At the rev-vdW-DF2 level, the reaction TiHN* → TiN* + H* on N/Ti-terminated TiN(100) shows a Ti-H distance in the transition state (breaking bond) of 3.59 Å, a magnitude of the transition state's imaginary frequency (rigid slab) of 273 cm-1, a net Bader charge on the adsorbate in the transition state of -0.57 e and a zero-point correction to the forward barrier of -0.07 eV.
At the PBEsol + Boltzmann transport with a constant mean free path level, Zr3O (#182) (r2SCAN structure) (remark: the same calculation in r2SCAN missed its lab check; so anisotropic that a polycrystal's value can lie far from the mean) shows an apparent carrier density from the size of the mean Hall coefficient at 295 K of 1.86 ×10²² cm⁻³ and a Hall mobility at 295 K per nm of mean free path of 1.77 cm²/(V s).
According to ωB97X-D3(BJ), gaseous NH2OH⁻ (doublet, in loosely held pieces, anion of: hydroxylamine) (remark: the ion is at best metastable) has a N-O distance of 2.710 Å, a shortest O-H distance of 0.963 Å and a shortest N-H distance of 1.029 Å.
At the transition-state theory on optB88-vdW//r2SCAN+rVV10 level, the reaction [C4H9O3P]H* + MoO2Cl2 → [C4H9O3P]MoOCl2(OH)* at a full inhibitor layer of butylphosphonic acid (bound by BuPO3H2 → PC4H10O3* + ½ H2; 5.9 per nm²) on clean (110) facet of Mo (1.54 nm² cell, gas at 10 Pa) (remark: not checked against measurements; a higher saddle may lie on the way; the adsorbed precursor is ionized, so this holds only at about one per cell; with estimated vibrations) shows a Arrhenius activation energy of the reaction from the adsorbed state (400 °C) of 2.99 eV and a log10 of the rate constant of the reaction from the adsorbed state in s⁻¹ (400 °C) of -10.9.
At the CCSD(T)//ωB97X-D3(BJ) level, the gas-phase dissociative ionization e⁻ + AlH2Ph → AlHPh + H⁺ + 2 e⁻ (remark: not checked against measurements) shows a thermochemical threshold energy at 0 K of 17.24 eV.
According to LAK + Boltzmann transport, fcc Ir(100) after random deposition of 4.2 O atoms per nm² and a subsequent anneal (mean of 2 samples, 118 Å² surface cell) (remark: the same calculation in r2SCAN missed its lab check) has a diffuseness 1 - p of electron scattering (share of drift momentum lost, 0 if specular) of 0.686 and an added resistivity times thickness per surface of a thick film of 5.15 μΩ cm nm.
According to rev-vdW-DF2//r2SCAN+rVV10, the reaction O-H* + HfCl4 → O-HfCl3* + HCl at a full inhibitor layer of acetic acid (bound by AcOH + OH* → C2H3O2* + H2O; 6.7 per nm²), less one molecule per cell, on amorphous HfO2 with 6.7 OH per nm² (1.19 nm² cell) (remark: not checked against measurements; one patch of a glass that a learned potential made) has a reaction energy (from the separated reactants to the separated products) of -0.77 eV.
At the rev-vdW-DF2 level, the S monovacancy in free-standing puckered SnS monolayer (remark: not checked against measurements) shows a formation energy when neutral (from α-S) of 2.02 eV, a formation energy when neutral (Sn-rich) of 1.19 eV and a formation energy when neutral (S-rich) of 2.02 eV.
At the HSE06 hybrid DFT level, O-vacancy defect near the interface of an amorphous HfO2 film on amorphous InGaZn4O7 (2.7 Å into the amorphous InGaZn4O7 from interface 1, at a site bonded to 1 Ga + 3 Zn) (remark: one site in one model; one charge is only metastable; includes a wider rearrangement of the stack; not converged with the cell's size; a lower structure may be missing; this method missed its lab check) shows a transition level above valence band of amorphous InGaZn4O7 (+2/+1) of 3.60 eV, a transition level below conduction band of amorphous InGaZn4O7 (+2/+1) of -1.13 eV, a transition level above valence band of amorphous HfO2 (+2/+1) of 3.30 eV and a transition level below conduction band of amorphous HfO2 (+2/+1) of 2.26 eV.
According to r2SCAN+rVV10, a C atom (bonded to 2 H, O and C; one of 4 alike) of intact adsorbed Hf(OEt)4 on α-cristobalite SiO2(101) with 4.9 single silanols per nm² (coverage 0.61 per nm²) (remark: at best metastable, as a reacted form is lower) has a shortest bond length C-H of 1.09 Å, a longest bond length C-H of 1.10 Å, a bond length C-O of 1.42 Å, a bond length C-C of 1.51 Å and a height above the adsorbate-free surface's top heavy atom of 1.1 Å.
At the HSE06+rVV10 on r2SCAN+rVV10 geometries level, single aluminum adatom on suspended monolayer PtS2 (1T polytype) without defects (remark: not checked against measurements; a trap on the path costs more to leave) shows a barrier to pass through the sheet from where it lands of 0.08 eV.
At the RPBE//r2SCAN+rVV10 level, the reaction La* + F* + SiI4(g) → LaI* + SiFI3(g) at a top La atom (originally bonded to 9 F) on LaF3(0001) (1.33 nm² cell) (remark: not checked against measurements) shows a reaction energy of the ligand's uptake of -0.30 eV.
At the r2SCAN with HSE06 band edges level, ruthenium at the lithium position (Ru_Li) in trigonal lithium metaniobate (with the pure elements as reservoirs) (remark: not checked against measurements) shows a formation energy with Fermi level in mid gap of 2.48 eV and a most stable charge with Fermi level in mid gap of 3 e.
According to B2GP-PLYP-D3(BJ)//ωB97X-D3(BJ), the gas-phase dipolar dissociation e⁻ + ZrCl4(CO) → ZrCl4⁻ + CO⁺ + e⁻ (remark: not checked against measurements) has a thermochemical threshold energy at 0 K of 12.78 eV.
At the rev-vdW-DF2 level, the reaction Ir(cyclo[CCH2CH2CHCHCH2CH2CH])(EtCp)* → Ir(EtCp)* + cyclo[CCH2CH2CHCHCH2CH2CH]* on Si-terminated IrSi(011) (axes b < a < c) (remark: this method puts whole depositions too far uphill) shows a reaction energy (each species adsorbed separately) of -0.86 eV.
According to PBE0-D3(BJ), gaseous cyclo[CH(SiCl3)CHCHCHCH] has a shortest Si-Cl distance of 2.030 Å, a longest Si-Cl distance of 2.04 Å, a Si-C distance of 1.87 Å, a shortest C-H distance of 1.080 Å, a longest C-H distance of 1.09 Å and a shortest C-C distance of 1.350 Å.